Simulation summary

PBEsol run on polar o-HfO2 (+1 O, +1 Zr, +1 H, −1 Hf), q = −2, config. 570480 finished: energy relative to the starting structure = 0.20 eV
PBEsol run on Si: the Si(001) surface with 3 O and 3 H added, structure 80bcea finished: energy relative to the starting structure = -2.99 eV